Computed values

hexagonal TiSiC₂ [P6₃mc], +1.6% biaxial (112̄0) strain at constant perpendicular cell length | PBE | mean distance to the nearest neighbour 1.960 Å | shortest distance from Si to its first shell of neighbours 1.938 Å | longest distance from Si to its first shell of neighbours 1.959 Å
tetragonal SrCaMn₂Bi₄ [P4mm], uniaxial strain ε = -2.4% along [100] | PET-OMat-S (machine-learned potential) (remark: not the ground state) | energy relative to the unstrained cell 2.419 meV/atom | uniaxial stress, positive in tension -1.026 GPa